With PET-OMAD-S (machine-learned potential), we obtain for orthorhombic Sc2S2Te (space group No. 71) (remark: without LO-TO splitting) a top zone-centre optical mode of 323 cm-1.
With rSCAN, we obtain for Cd2HfO4 (space group C2/m) an electron band mass of 0.31 m₀.